an O vacancy with added N near the interface of amorphous ZrO2 on amorphous Al2O3, 0.1 Å into the amorphous Al2O3 from interface 1 by TASK (remark: one site in one model; one charge is only metastable; the glass itself may hold the carrier; a nearby site is lower; a lower state of another sort isn't counted; includes a wider rearrangement of the stack; an unsure charge correction; the same calculation in HSE06 missed its lab check) → defect level (+4/+3) above E_V of a-ZrO2 -0.57 eV, defect level (+4/+2) above E_V of a-ZrO2 -0.01 eV
diamond cubic Si [Fd-3m], Sb on Si's site next to interstitial N, in its lowest form at each charge by DD-r²SCAN → relaxation volume of the defect with charge 0 18.9 Å³, lower bound over defect orientations of the formation energy change per unit tensile biaxial strain in the (001) plane, defect charge 0 -176 meV/%, largest (most positive or least negative) strain derivative of the formation energy among defect orientations, (001) biaxial tension, q = 0 -91 meV/%, strain sensitivity of the defect formation energy under [110] uniaxial tensile stress, signed minimum over orientations (q = 0) -122 meV/%, dE_f/dε for uniaxial stress ∥ [110] (ε > 0 in tension, q = 0, max. over orientations) -17 meV/%
cubic boron nitride (BN) [#216], C-C pair (C_N–C_N), charge +1, spin 1/2, about C2v symmetry, nucleus: B with 3 N at 1.51 to 1.53 Å, 1.93 Å from the atom with the most spin, mean of 2 alike by PBEsol on HSE06 geometries → ¹¹B Fermi contact term A_iso 0.17 MHz, A_dip(¹¹B) (A∥ = A_iso + 2A_dip) 2.20 MHz, e²qQ/h for ¹¹B 2.07 MHz, Voronoi atomic spin population ρ 0.021 electrons
Si(NHSiH3)3-NH2 + HO2⁻ (O-O intact) in aqueous solution, Si-N bond cleavage (silicon nitride cluster model), associative pathway, 3 additional explicit waters, etchant concentration 1 mol/L by ωB97M-V/C-PCM//B3LYP-D4 (remark: this method missed its lab check) → Gibbs energy change ΔG for forming the prereaction complex from the separated reactants at 25 °C 22.4 kJ/mol, first transition-state free energy referenced to the reactants at infinite separation (silicon–oxygen bond formation, 25 °C) 41.6 kJ/mol, G_rel of the 1st intermediate (adduct, T = 25 °C, referenced to separated reactants) 22.2 kJ/mol, free energy of the hydrogen-transfer transition state TS2 with respect to the isolated reactants at 25 °C 45.6 kJ/mol, ΔG(separated reactants → product complex) at 25 °C -26.2 kJ/mol